DFT results

Within PBE0-D3(BJ), the gas-phase reaction PtMe2(PMe3)2 → PtMe2(PMe3) + PMe3 is found to have a Pt-P distance to the leaving ligand in the reactant of 2.267 Å, a total Wiberg-Mayer bond order to the leaving ligand of 0.52, a relaxed force constant of the bond that breaks of 194 N/m, a Bader charge on the leaving ligand in the reactant of 0.29 e and an electronic dissociation energy to unrelaxed fragments of 230 kJ/mol.
Within PBE0-D3(BJ), the gas-phase reaction Pt(PF3)3 → Pt(PF3)2 + PF3 is found to have a Pt-P distance to the leaving ligand in the reactant of 2.209 Å, a total Wiberg-Mayer bond order to the leaving ligand of 0.63, a relaxed force constant of the bond that breaks of 213 N/m, a Bader charge on the leaving ligand in the reactant of 0.11 e and an electronic dissociation energy to unrelaxed fragments of 189 kJ/mol.
the gas-phase reaction Pt(CO)3(PMe3) → Pt(CO)3 + PMe3 was studied in PBE0-D3(BJ), where its Pt-P distance to the leaving ligand in the reactant equals 2.344 Å, its total Wiberg-Mayer bond order to the leaving ligand equals 0.36, its relaxed force constant of the bond that breaks equals 141 N/m, its Bader charge on the leaving ligand in the reactant equals 0.36 e and its electronic dissociation energy to unrelaxed fragments equals 188 kJ/mol.